- ordered Cd0.5Hg0.5S in C2, +2.4% biaxial strain in the (010) plane, other dimensions held: r²SCAN avg. NN distance rNN 2.439 angstrom, maximum distance from S to its first-shell neighbors 2.832 angstrom
- NaAlS2 in I-42d: HSE calculated minimum direct energy gap 4.768 eV